orthorhombic Ga9Pd2Sr3 (Immm); r²SCAN; colour CIELAB (L*): 81; colour CIELAB (a*): 2; colour CIELAB (b*): 2; colour CIELAB (C*): 3
Y2ZrZn (P4/mmm); r²SCAN; colour CIELAB (L*): 76; colour CIELAB (a*): 0.00; colour CIELAB (b*): 0.00; colour CIELAB (C*): 1
Ni2Si (P-62m); r²SCAN; colour CIELAB (L*): 77; colour CIELAB (a*): 3; colour CIELAB (b*): 7; colour CIELAB (C*): 7
Ba3ZnGa2 (Cmmm); r²SCAN; colour CIELAB (L*): 85; colour CIELAB (a*): 0.00; colour CIELAB (b*): 2; colour CIELAB (C*): 2
cubic Co21Re2B6 (Fm-3m); r²SCAN; colour CIELAB (L*): 82; colour CIELAB (a*): 0.00; colour CIELAB (b*): 4; colour CIELAB (C*): 4
Hf3TaC4 (Cmmm); r²SCAN; colour CIELAB (L*): 67; colour CIELAB (a*): -4; colour CIELAB (b*): -2; colour CIELAB (C*): 4
tetragonal IrSrGe2Si (I4mm); r²SCAN; colour CIELAB (L*): 79; colour CIELAB (a*): 4; colour CIELAB (b*): 13; colour CIELAB (C*): 14
orthorhombic GaZn2SrGe (Imm2); r²SCAN; colour CIELAB (L*): 79; colour CIELAB (a*): -4; colour CIELAB (b*): -4; colour CIELAB (C*): 6